First-principles data

Calculations on MnVF4 (P2) with r2SCAN+U yield a maximum atomic magnetic moment μ_max of 4.26 μ_B, a spontaneous magnetization of 0.00 T and an E(lowest non-FM order) − E(FM) of -16.4 meV per magnetic atom.
With PBE, we obtain for La3V4O12 (Pmmm) (nonmagnetic calculation) a cell volume per atom of 11.9 A^3/atom.
Calculations on MnSbF8 (P21) with r2SCAN+U+rVV10 yield a calculated density of 3.73 g/cm^3 and a ΔE vs. competing phases of 34 meV atom⁻¹.
Calculations on LiAlTiO4 (Imma) with r²SCAN yield an electronic dielectric permittivity ε_el (r2SCAN meta-GGA) of 3.93.
With r²SCAN, we obtain for YTa3C4 (P4/mmm) a rigidity modulus of 202.6 GPa and an elastic modulus (E) of 488 GPa.
With r2SCAN with independent particles and HSE06's gap, where absorption reaches 1 per μm, we obtain for CaSO4 (Fmm2) (gap: HSE06, wavelength: 589, thickness: 500) (remark: by direct transitions alone, 0.86 eV above the indirect gap) a threshold energy hν for an absorption coefficient of 1 per micron of 8.87 eV.
With HSEsol, we obtain for K4NaAl5Te10 (I4/m) a calculated energy gap of 2.32 eV.
Calculations on SrPdF6 (R-3m) with r2SCAN+rVV10 yield a calculated density of 4.99 g/cm^3 and a cohesive energy (E_coh) of 4.07 eV atom⁻¹.
With r2SCAN+U, we obtain for Mn2O5 (Cmmm) a calculated energy gap of 0.00 eV.
With r2SCAN+U, we obtain for ScAl2CrO6 (R3) a cell volume per atom of 9.5 A^3/atom.
Calculations on Sr8YNi (P-3m1) with r²SCAN yield a maximum atomic magnetic moment μ_max of 0.09 μ_B, a spontaneous magnetization of 0.00 T, a magnitude of the spin polarization at the Fermi level of 41 % and an E(lowest non-FM order) − E(FM) of 291 meV per magnetic atom.
Calculations on K3BiV2O8 (P-3m1) with HSE06 yield a calculated minimum direct band gap of 4.51 eV.